Computed values

rev-vdW-DF2 gives Ta(CH3)3Cl2(ads) → Ta(CH3)3Cl(ads) + Cl(ads) on Al3Ta(110) (Al termination, Al precoverage 17.2 nm⁻²) (supercell area of 1.4 nm²) a length of the breaking Ta-Cl bond in the transition state of 3.28 Å, a ν_imag of the transition state (magnitude, slab frozen) of 46 1/cm, a net Bader charge of the adsorbate at the transition state of -0.74 e and a zero-point vibrational energy correction to the forward reaction barrier of -0.05 eV.